Compound; Space group; System; Method; Remark; Isotropic ¹⁷O hyperfine coupling a [MHz]; Axial ¹⁷O hyperfine coupling b (A∥ = a + 2b) [MHz]; Net spin on the atom (in its Voronoi cell) [electrons]
Hf1 O2; Pca2_1; Si on the Hf site complexed with Mg on the Hf site (Si_{Hf}–Mg_{Hf}), charge -3, spin 1/2, about C1 symmetry, nucleus: O with 1 Si at 1.70 Å and 2 Hf at 2.08 to 2.23 Å, 1.7 Å from the atom with the most spin; DD-PBE0 on HSE06 geometries; the electron may be partly the host's own; -43.6; -6.82; 0.043